Simulation summary

Experiment gives MnS (Fm-3m) an ordered moment of 5 μB (α, for Mn, low temperature, neutron diffraction). We ran LDA on alpha-MnS (space group Fm-3m) (remark: not the ground state) and found that its density of states within about 0.2 eV of the Fermi level is 0.664 states/eV per atom, its mean Fermi velocity is 5.235 10⁵ m/s, its spin polarisation near the Fermi level is -20.70 % and its largest spin moment on one atom is 3.856 μB.
We ran SevenNet-0 (machine-learned potential) on orthorhombic MgHf2O5 (space group No. 63) and found that its formation energy is -3.4 eV per atom.